C$_{2}$H$_{4}$ on the Hf/N-terminated (100) surface of HfN was studied in optB88-vdW//rev-vdW-DF2 (remark: the same calculation in rev-vdW-DF2 missed its lab check on binding energies), where its Gibbs free energy change on adsorption (harmonic) at 200 °C and 10 Pa equals 0.00 eV, its Gibbs free energy change on adsorption (harmonic) at 300 °C and 10 Pa equals 0.24 eV and its Gibbs free energy change on adsorption (harmonic) at 400 °C and 10 Pa equals 0.48 eV.